Calculated properties

LaPt [Cmcm] by r²SCAN => unscreened Drude plasma energy 5.31 eV, smallest principal value of unscreened ħω_p 4.58 eV, energy of the lowest plasmon mode 11.22 eV, total solar absorptance of an opaque surface 47 %, visible light transmittance of a 10 nm film 32 %, spectral width of the hyperbolic regime 0.00 eV
Ba2Ir12Si7 [P-6] by r²SCAN => unscreened Drude plasma energy 2.07 eV, smallest principal value of unscreened ħω_p 1.55 eV, total solar absorptance of an opaque surface 45 %, visible light transmittance of a 10 nm film 23 %, spectral width of the hyperbolic regime 0.00 eV, avg. Im ε_inter for λ from 800 to 2500 nm 34